LDA on r2SCAN+rVV10 geometries run on a free-standing (101) film of 5 cation layers cut from tetragonal (P42/nmc) ZrO2, indexed on a 3.6 × 3.6 × 5.2 Å cell, with 1 HCl taken up on each face per 45 Å² cell (remark: not checked against measurements) finished: surface energy per unit area (mean of both faces, relative to the crystal and free HCl at 0 K) = 0.66 J/m2, energy with respect to the bulk monoclinic (P21/c) phase and isolated HCl at 0 K = 242.0 meV per cation, bulk energy difference ΔE, parent phase minus monoclinic (P21/c) phase = 54.7 meV per cation, E_ads per HCl on the clean slab (negative if exothermic) = -2.132 eV